Simulation summary

- BN [P63/mmc], +3.6% biaxial strain in the (0001) plane, other dimensions held: optB88-vdW (remark: doubtful) hole effective mass (harmonic mean over directions) 1.230 m_0
- Au4O3S3 [C2, No. 5]: LDA (remark: doubtful: the gap is so narrow that the bands may be inverted) hole effective mass (harmonic mean over directions) 2.529 m_0
- Mo4S3Se4Te [Cm, No. 8], -1.6% uniaxial strain along [010]: PBE+D3(BJ) hole effective mass (harmonic mean over directions) 1.076 m_0, elastic strain energy 3.084 meV/atom, uniaxial stress (tension positive) -3.130 GPa
- Na3Li3Sb2 [P3m1], on the lattice of Na3Li3As2: PBE hole effective mass (harmonic mean over directions) 0.403 m_0
- 15R-SiC, +1% biaxial strain in the (0001) plane, other dimensions held: AM05 hole effective mass (harmonic mean over directions) 0.612 m_0; vs measured: unstrained SiC (6H, P63mc): hole mass = 1 m_e
- Ga4TeSe3 [P3m1], at 1 GPa: PBEsol+D3(BJ) hole effective mass (harmonic mean over directions) 0.121 m_0
- Ga3PAs2 [P3m1, No. 156]: PBE hole effective mass (harmonic mean over directions) 0.091 m_0
- TaNb2VO10 [Pm, No. 6], at 6 GPa: PBE+U hole effective mass (harmonic mean over directions) 2.186 m_0
- Y2Sc2InN5 [R3m, No. 160]: r²SCAN hole effective mass (harmonic mean over directions) 0.436 m_0
- Cs2PtC2 [P-3m1, No. 164]: r²SCAN (remark: doubtful) hole effective mass (harmonic mean over directions) 0.374 m_0
- Cu3In2AlO6 [C2/m]: PBE (remark: doubtful) hole effective mass (harmonic mean over directions) 3.590 m_0
- HfTiO4 [I41md, No. 109], +1.5% biaxial strain in the (001) plane: TPSS hole effective mass (harmonic mean over directions) 2.634 m_0, elastic strain energy 5.121 meV/atom, average in-plane stress (tensile positive) 5.120 GPa
- half-Heusler TiNiSi: revPBE hole effective mass (harmonic mean over directions) 1.094 m_0
- PbSnSSe [Pm]: LDA hole effective mass (harmonic mean over directions) 0.384 m_0
- WSeS [P-6m2, No. 187], +2.4% biaxial strain in the (0001) plane, other dimensions held: PBE+D3(BJ) hole effective mass (harmonic mean over directions) 0.711 m_0, elastic strain energy 17.18 meV/atom, average in-plane stress (tensile positive) 5.934 GPa
- GaB4P5 [Cm, No. 8]: GFN1-xTB (tight binding) hole effective mass (harmonic mean over directions) 0.247 m_0
- Ba3SeTe2 [P3m1, No. 156], P3m1 order with 31% unlike pairs: GLLB-SC hole effective mass (harmonic mean over directions) 0.799 m_0
- Ga4NPAs2 [I-4], +2% biaxial strain in the (001) plane: PBEsol (remark: doubtful: the gap is so narrow that the bands may be inverted) hole effective mass (harmonic mean over directions) 0.077 m_0
- GaAl3O6 [Cm, No. 8], +1.2% shear strain between [100] and [010]: PBEsol hole effective mass (harmonic mean over directions) 3.972 m_0, elastic strain energy 0.494 meV/atom, σ_shear 1.367 GPa
- Li2Be2CS [P4mm, No. 99]: PBE+D3(BJ) hole effective mass (harmonic mean over directions) 0.779 m_0, Hill shear modulus 63.46 GPa, polycrystalline Young's modulus (Hill) 154.4 GPa, c11 250.1 GPa, c12 12.92 GPa
- LuAlO3 [R3c, No. 161]: rSCAN (remark: doubtful) hole effective mass (harmonic mean over directions) 0.935 m_0
- W2Mo2Se7Te [P3m1, No. 156], -4.5% biaxial strain in the (0001) plane: GLLB-SC hole effective mass (harmonic mean over directions) 0.666 m_0
- smithsonite (ZnCO3) [R-3c, No. 167]: LDA hole effective mass (harmonic mean over directions) 1.696 m_0
- CsLiTaNbO6 [R3m, No. 160]: PW91 hole effective mass (harmonic mean over directions) 1.687 m_0
- Ge5Si9 [R3m, No. 160], +1.5% uniaxial strain along [0001]: GFN1-xTB (tight binding) hole effective mass (harmonic mean over directions) 0.227 m_0, elastic strain energy 2.022 meV/atom, uniaxial stress (tension positive) 1.891 GPa
- TiSiO4 [F-43m, No. 216]: AM05 (remark: doubtful) hole effective mass (harmonic mean over directions) 1.642 m_0
- HfSnO4 [Cmmm, No. 65], +1.6% biaxial strain in the (100) plane: PBE hole effective mass (harmonic mean over directions) 1.796 m_0, elastic strain energy 9.179 meV/atom, average in-plane stress (tensile positive) 7.327 GPa
- YAlSi2O7 [C2/m, No. 12]: revTPSS (remark: doubtful) hole effective mass (harmonic mean over directions) 2.342 m_0
- rhombohedral GeSe [R3m, No. 160]: PBE (remark: doubtful) hole effective mass (harmonic mean over directions) 0.217 m_0
- SnSi4Ge5 [Cm]: LDA hole effective mass (harmonic mean over directions) 0.141 m_0
- CdPbO2 [P4mm], at 1 GPa: r²SCAN+rVV10 (remark: doubtful) hole effective mass (harmonic mean over directions) 0.689 m_0
- SnGeSi2O8 [Cmm2, No. 35]: PBEsol hole effective mass (harmonic mean over directions) 1.385 m_0